SG4 run on Mg2SnTe4 [I-42m] finished: hole eff. mass (directional harmonic avg.) = 0.546 m₀, VRH shear modulus G = 8.70 GPa, VRH Young's modulus = 22.57 GPa, stiffness matrix element C11 = 25.17 GPa, stiffness matrix element C12 = 9.80 GPa
DFT-PBEsol run on BeHgZn2Te4 [R3m] finished: hole eff. mass (directional harmonic avg.) = 0.178 m₀, VRH shear modulus G = 22.12 GPa, VRH Young's modulus = 57.73 GPa, stiffness matrix element C11 = 79.83 GPa, stiffness matrix element C12 = 32.29 GPa
MGGAC run on YSb2O4Cl [P4/mmm] finished: hole eff. mass (directional harmonic avg.) = 0.792 m₀
SCAN run on GaBN2 [P-4m2], +1% uniaxial strain along [110] (remark: doubtful: the result may have an error that comes from the set-up or the analysis) finished: hole eff. mass (directional harmonic avg.) = 0.561 m₀
DFT-PBEsol run on HgCoC4N4Se4 [I-4] (remark: doubtful) finished: hole eff. mass (directional harmonic avg.) = 2.236 m₀
r2SCAN+D3(BJ) run on C2H6Mg [P21/c] (remark: doubtful) finished: hole eff. mass (directional harmonic avg.) = 2.521 m₀
r2SCAN+D3(BJ) run on C3H5I5NNb [Pna2_1] finished: hole eff. mass (directional harmonic avg.) = 3.287 m₀
rev-vdW-DF2 run on Ti2SnZrS8 [P3m1] (remark: doubtful: the gap is so narrow that the bands may be inverted) finished: hole eff. mass (directional harmonic avg.) = 0.812 m₀